the aqueous half-reaction [SbF4(OH)2]⁻ + 2 H⁺ + 2 e⁻ ⇌ [SbF4(H2O)]⁻ + H2O was studied in DLPNO-CCSD(T)/CBS//B3LYP-D4 plus ωB97M-V/SMD solvation with no outer waters (remark: the same calculation in ωB97M-V/SMD missed its lab check; the method's mean absolute error on like measurements is 0.29 V), where its standard potential E° vs. SHE equals 0.38 V.